Calculated properties

crystal, symmetry, case, theory, remark, result
ordered In0.5Ga0.5S, I4/mcm, -, PBEsol, -, volume 22 Å³/atom
WMoN (tungsten molybdenum nitride), P4/nmm, in the VMoN lattice, r2SCAN+SOC, -, density of states within about 0.2 eV of the Fermi level 0.436 states/eV per atom
hexagonal zirconium monoxide, -, -, r2SCAN, -, lattice constant a 5.283 Å; lattice constant c 3.194 Å; density 6.918 g/cm³; mean distance to the nearest neighbour 2.184 Å
CdZn2S2Se, C222, "+1.5% biaxial strain in the (001) plane, other dimensions held", PET-MAD-S 1.6 (machine-learned potential), -, "energy relative to the unstrained cell 4.282 meV/atom; mean in-plane stress, positive in tension 2.200 GPa"
Mg2HgP2, P3m1, -, GLLB-SC, -, theoretical band gap 1.0 eV
Nb-W compound NbW3, Fm-3m, -, LDA, -, density of states within about 0.2 eV of the Fermi level 0.408 states/eV per atom; mean Fermi velocity 8.127 10⁵ m/s; shear modulus (Hill average) 134.2 GPa; Young's modulus (Hill average) 350.5 GPa; elastic constant C11 515.1 GPa; elastic constant C12 192.5 GPa
ZnV2O4, Fd-3m, -, r2SCAN, not the ground state, magnetic moment 0.6 μB/atom
CrB-type GeY, Cmcm, -, r2SCAN, -, density of states within about 0.4 eV of the Fermi level 0.472 states/eV per atom; highest zone-centre vibration of the computed cell 207.5 cm⁻¹
rock-salt YN, Fm-3m, +1.5% biaxial strain in the (001) plane, WC, without LO-TO splitting, highest zone-center phonon 240 cm-1
Cd3SSe2TeZn, Cm, -, r2SCAN, -, theoretical band gap 0.9 eV
Mg2PbSb4Si, I-4, "+1.6% (001) biaxial strain, out-of-plane dimension fixed", r2SCAN, -, "energy relative to the unstrained cell 4.721 meV/atom; mean in-plane stress, positive in tension 1.374 GPa"
Cu-Ag compound Cu3Ag, P-6m2, -, HISS, -, elastic Debye temperature 279.8 K
ZnHgSeTe, Cm, -, HISS, -, theoretical band gap 0.6 eV
CdZn2PBr3, Pm, -, r2SCAN+rVV10, -, volume 27 Å³/atom
Cs2CuAuI6, I4/mmm, -, MACE-MPA-0 (machine-learned potential), -, volume 43 Å³/atom
L12 Rh3V, -, uniaxial [001] strain of -1.2%, r2SCAN, -, theoretical band gap 0.0 eV